Simulation summary

Compound & Symmetry & Theory & Result \\
\hline
Ac2MnScS6 & P21/c & r2SCAN meta-GGA & electric field gradient (EFG) V$_{zz}$ at manganese nuclei -2.10 ×10²¹ V/m²; η$_{Q}$(Mn) 0.86; magnitude of C$_{Q}$(Mn) 16.7 MHz; highest zero-field quadrupole resonance frequency of the Mn nuclei 4.53 MHz; electric field gradient (EFG) V$_{zz}$ at scandium nuclei -4.05 ×10²¹ V/m²; η$_{Q}$(Sc) 0.86 \\
Al$_{2}$Ca$_{2}$InPd$_{5}$ & P4/mbm & r2SCAN meta-GGA & electric field gradient (EFG) V$_{zz}$ at calcium nuclei 2.75 ×10²¹ V/m²; η$_{Q}$(Ca) 0.85; magnitude of C$_{Q}$(Ca) 2.72 MHz; highest zero-field quadrupole resonance frequency of the Ca nuclei 0.538 MHz; electric field gradient (EFG) V$_{zz}$ at indium nuclei 4.39 ×10²¹ V/m²; η$_{Q}$(In) 0.00 \\
MgRh5Zn6 & Immm & r2SCAN meta-GGA & electric field gradient (EFG) V$_{zz}$ at magnesium nuclei 0.95 ×10²¹ V/m²; η$_{Q}$(Mg) 0.69; magnitude of C$_{Q}$(Mg) 4.56 MHz; highest zero-field quadrupole resonance frequency of the Mg nuclei 1.27 MHz \\
C$_{10}$H$_{10}$N$_{4}$O$_{8}$U & P$\bar{1}$ & r2SCAN+rVV10 & electric field gradient (EFG) V$_{zz}$ at uranium nuclei 111 ×10²¹ V/m²; η$_{Q}$(U) 0.31 \\
PdAsO$_{4}$·H$_{2}$O & C2/c & r2SCAN meta-GGA & electric field gradient (EFG) V$_{zz}$ at hydrogen nuclei 2.74 ×10²¹ V/m²; η$_{Q}$(H) 0.06; magnitude of C$_{Q}$(H) 0.189 MHz; highest zero-field quadrupole resonance frequency of the H nuclei 0.145 MHz; electric field gradient (EFG) V$_{zz}$ at arsenic nuclei -3.18 ×10²¹ V/m²; η$_{Q}$(As) 0.28 \\
AsRuZr & Pnma & r2SCAN meta-GGA & electric field gradient (EFG) V$_{zz}$ at zirconium nuclei -5.15 ×10²¹ V/m²; η$_{Q}$(Zr) 0.26; magnitude of C$_{Q}$(Zr) 21.9 MHz; highest zero-field quadrupole resonance frequency of the Zr nuclei 6.49 MHz; electric field gradient (EFG) V$_{zz}$ at ruthenium nuclei 3.91 ×10²¹ V/m²; η$_{Q}$(Ru) 0.19 \\
Rb2TeSe2 & Imm2 & r2SCAN+rVV10 & electric field gradient (EFG) V$_{zz}$ at rubidium nuclei -1.08 ×10²¹ V/m²; η$_{Q}$(Rb) 0.73; magnitude of C$_{Q}$(Rb) 3.49 MHz; highest zero-field quadrupole resonance frequency of the Rb nuclei 1.89 MHz; electric field gradient (EFG) V$_{zz}$ at tellurium nuclei -112 ×10²¹ V/m²; η$_{Q}$(Te) 0.00 \\
Ge$_{2}$Rh$_{5}$Si & Pbam & r2SCAN meta-GGA & electric field gradient (EFG) V$_{zz}$ at germanium nuclei 10.8 ×10²¹ V/m²; η$_{Q}$(Ge) 0.03; magnitude of C$_{Q}$(Ge) 51.0 MHz; highest zero-field quadrupole resonance frequency of the Ge nuclei 8.50 MHz; electric field gradient (EFG) V$_{zz}$ at silicon nuclei 3.47 ×10²¹ V/m²; η$_{Q}$(Si) 0.47 \\
LiCaGe2 & Pnma & r2SCAN meta-GGA & electric field gradient (EFG) V$_{zz}$ at lithium nuclei -0.06 ×10²¹ V/m²; η$_{Q}$(Li) 0.79; magnitude of C$_{Q}$(Li) 0.054 MHz; highest zero-field quadrupole resonance frequency of the Li nuclei 0.030 MHz; electric field gradient (EFG) V$_{zz}$ at calcium nuclei -1.78 ×10²¹ V/m²; η$_{Q}$(Ca) 0.98 \\
BeRu$_{3}$U$_{2}$ & R$\bar{3}$m & r2SCAN meta-GGA & electric field gradient (EFG) V$_{zz}$ at ruthenium nuclei 19.2 ×10²¹ V/m²; η$_{Q}$(Ru) 0.41; magnitude of C$_{Q}$(Ru) 214 MHz; highest zero-field quadrupole resonance frequency of the Ru nuclei 62.3 MHz; electric field gradient (EFG) V$_{zz}$ at beryllium nuclei -0.38 ×10²¹ V/m²; η$_{Q}$(Be) 0.00 \\
AlGa$_{8}$Mg$_{2}$ & P4/mmm & r2SCAN meta-GGA & electric field gradient (EFG) V$_{zz}$ at magnesium nuclei 0.12 ×10²¹ V/m²; η$_{Q}$(Mg) 0.00; magnitude of C$_{Q}$(Mg) 0.554 MHz; highest zero-field quadrupole resonance frequency of the Mg nuclei 0.166 MHz; electric field gradient (EFG) V$_{zz}$ at aluminum nuclei -0.10 ×10²¹ V/m²; η$_{Q}$(Al) 0.00 \\
Ge$_{2}$Pd$_{3}$Sc$_{2}$ & C2/m & r2SCAN meta-GGA & electric field gradient (EFG) V$_{zz}$ at scandium nuclei -1.37 ×10²¹ V/m²; η$_{Q}$(Sc) 0.09; magnitude of C$_{Q}$(Sc) 7.31 MHz; highest zero-field quadrupole resonance frequency of the Sc nuclei 1.57 MHz; electric field gradient (EFG) V$_{zz}$ at germanium nuclei 8.09 ×10²¹ V/m²; η$_{Q}$(Ge) 0.33 \\
O$_{12}$Se$_{3}$WY$_{2}$ & P$\bar{1}$ & r2SCAN meta-GGA & electric field gradient (EFG) V$_{zz}$ at tungsten nuclei 24.3 ×10²¹ V/m²; η$_{Q}$(W) 0.71 \\
Sr3GaBi & C2/m & r2SCAN+rVV10 & electric field gradient (EFG) V$_{zz}$ at gallium nuclei -2.29 ×10²¹ V/m²; η$_{Q}$(Ga) 0.17; magnitude of C$_{Q}$(Ga) 9.46 MHz; highest zero-field quadrupole resonance frequency of the Ga nuclei 4.76 MHz; electric field gradient (EFG) V$_{zz}$ at bismuth nuclei 16.4 ×10²¹ V/m²; η$_{Q}$(Bi) 0.50 \\
BrHMnO & P6$_{3}$mc & r2SCAN+U+rVV10 & electric field gradient (EFG) V$_{zz}$ at manganese nuclei 4.10 ×10²¹ V/m²; η$_{Q}$(Mn) 0.00; magnitude of C$_{Q}$(Mn) 32.7 MHz; highest zero-field quadrupole resonance frequency of the Mn nuclei 9.82 MHz; electric field gradient (EFG) V$_{zz}$ at oxygen nuclei 9.62 ×10²¹ V/m²; η$_{Q}$(O) 0.00 \\
BiH$_{3}$Pu$_{3}$ & Pm$\bar{3}$n & r2SCAN meta-GGA & electric field gradient (EFG) V$_{zz}$ at bismuth nuclei 0.00 ×10²¹ V/m²; electric field gradient (EFG) V$_{zz}$ at hydrogen nuclei 0.25 ×10²¹ V/m²; η$_{Q}$(H) 0.00; magnitude of C$_{Q}$(H) 0.017 MHz; highest zero-field quadrupole resonance frequency of the H nuclei 0.013 MHz \\
C$_{3}$Cr$_{4}$Hf$_{2}$Zn$_{3}$ & C2/c & r2SCAN meta-GGA & electric field gradient (EFG) V$_{zz}$ at hafnium nuclei 6.12 ×10²¹ V/m²; η$_{Q}$(Hf) 0.60; magnitude of C$_{Q}$(Hf) 499 MHz; highest zero-field quadrupole resonance frequency of the Hf nuclei 103 MHz \\
GaGd$_{2}$O$_{7}$Sb & Imma & r2SCAN meta-GGA & electric field gradient (EFG) V$_{zz}$ at gallium nuclei -5.60 ×10²¹ V/m²; η$_{Q}$(Ga) 0.61; magnitude of C$_{Q}$(Ga) 23.2 MHz; highest zero-field quadrupole resonance frequency of the Ga nuclei 12.3 MHz; electric field gradient (EFG) V$_{zz}$ at antimony nuclei 13.3 ×10²¹ V/m²; η$_{Q}$(Sb) 0.28 \\
AuGaS$_{2}$ & R$\bar{3}$m & r2SCAN meta-GGA & electric field gradient (EFG) V$_{zz}$ at gallium nuclei 0.58 ×10²¹ V/m²; η$_{Q}$(Ga) 0.00; magnitude of C$_{Q}$(Ga) 2.40 MHz; highest zero-field quadrupole resonance frequency of the Ga nuclei 1.20 MHz; electric field gradient (EFG) V$_{zz}$ at sulfur nuclei 4.58 ×10²¹ V/m²; η$_{Q}$(S) 0.00 \\
Fe3NiSi & P213 & r2SCAN meta-GGA & electric field gradient (EFG) V$_{zz}$ at silicon nuclei 0.38 ×10²¹ V/m²; η$_{Q}$(Si) 0.00 \\
Ni$_{3}$RuSi$_{2}$ & Pmc2$_{1}$ & r2SCAN meta-GGA & electric field gradient (EFG) V$_{zz}$ at ruthenium nuclei -3.13 ×10²¹ V/m²; η$_{Q}$(Ru) 0.79; magnitude of C$_{Q}$(Ru) 34.9 MHz; highest zero-field quadrupole resonance frequency of the Ru nuclei 9.54 MHz \\
Na2Ta4O11 & R-3c & r2SCAN meta-GGA & electric field gradient (EFG) V$_{zz}$ at sodium nuclei 0.41 ×10²¹ V/m²; η$_{Q}$(Na) 0.00; magnitude of C$_{Q}$(Na) 1.04 MHz; highest zero-field quadrupole resonance frequency of the Na nuclei 0.519 MHz \\
AgGaSe$_{4}$Zn$_{2}$ & Pm & r2SCAN meta-GGA & electric field gradient (EFG) V$_{zz}$ at silver nuclei -2.54 ×10²¹ V/m²; η$_{Q}$(Ag) 0.65; electric field gradient (EFG) V$_{zz}$ at gallium nuclei -4.93 ×10²¹ V/m²; η$_{Q}$(Ga) 0.02; magnitude of C$_{Q}$(Ga) 20.4 MHz; highest zero-field quadrupole resonance frequency of the Ga nuclei 10.2 MHz \\
A15 Zr3Sn & Pm-3n & r2SCAN meta-GGA & electric field gradient (EFG) V$_{zz}$ at zirconium nuclei 8.30 ×10²¹ V/m²; η$_{Q}$(Zr) 0.00; magnitude of C$_{Q}$(Zr) 35.3 MHz; highest zero-field quadrupole resonance frequency of the Zr nuclei 10.6 MHz; electric field gradient (EFG) V$_{zz}$ at tin nuclei 0.00 ×10²¹ V/m² \\